When NbFe4Pd in F-43m is calculated with PBEsol, the total magnetic moment per atom is 1.06 μ_B/atom. We ran AM05 on FeLa2O6Zn in R-3, No. 148 (at 15 gigapascals) and found that its total magnetic moment per atom is 0.20 μ_B/atom. We ran PBEsol on IrNi5 in Cmmm, No. 65 and found that its total magnetic moment per atom is 0.53 μ_B/atom. When F6MoSr in I4/m, No. 87 (uniaxial strain ε = +1% along [110]) is calculated with PBEsol, the total magnetic moment per atom is 0.25 μ_B/atom. When ε-tetramanganese nitride (uniaxial strain ε = +1% along [001]) is calculated with PBEsol (remark: doubtful), the total magnetic moment per atom is 0.31 μ_B/atom. When unstrained Mn4N (Pm-3m) is measured, the saturation moment per atom is 0.2 μB. We ran r2SCAN+SOC on O6PbRuTe in P312, No. 149 and found that its total magnetic moment per atom is 0.22 μ_B/atom. We ran PBEsol on FeLaMnPb2 in I-4m2, No. 119 (remark: not the ground state) and found that its total magnetic moment per atom is 1.18 μ_B/atom. When B2Cd2Co3 in Cmmm, No. 65 is calculated with r²SCAN, the total magnetic moment per atom is 0.57 μ_B/atom. When FeMnNi4Pt4 in P2/m, No. 10 is calculated with HSE06 (remark: not the ground state), the total magnetic moment per atom is 1.19 μ_B/atom. We ran r²SCAN on CuMnNi2 in C2/c, No. 15 (remark: not the ground state) and found that its total magnetic moment per atom is 1.24 μ_B/atom. We ran MS-PBEl on CdLa2O6V in R-3, No. 148 (in the MgLa2VO6 lattice) and found that its total magnetic moment per atom is 0.10 μ_B/atom. When CoFe2Zn in P4mm, No. 99 is calculated with LDA, the total magnetic moment per atom is 1.57 μ_B/atom. We ran r²SCAN on F6IrPb in R-3, No. 148 and found that its total magnetic moment per atom is 0.12 μ_B/atom. We ran rev-vdW-DF2 on Fe2SeTa2Te5 in Pm, No. 6 and found that its total magnetic moment per atom is 0.40 μ_B/atom. We ran vdW-DF-C09 on Pt3Ni2Cu in P4/mmm and found that its total magnetic moment per atom is 0.29 μ_B/atom. When CaFe2HfO6 in R3, No. 146 is calculated with HSE06 (remark: not the ground state), the total magnetic moment per atom is 1.00 μ_B/atom.